Computed values

LDA predicts that a (10-10)-cut slab of Ta2NbP3 (~10 Å thick ({11-20} of the parent hexagonal lattice), outermost Ta replaced by W) has a work function Φ of 4.57 eV.

PBE gives a (11-20)-oriented wurtzite ZnTe surface (space group P6_3mc) (10.9 Å thick film) an ionization potential (IP) of 5.31 eV. Experimentally, ZnTe (cubic) has an ionisation energy of 5.76 eV (298 K, photoelectric threshold).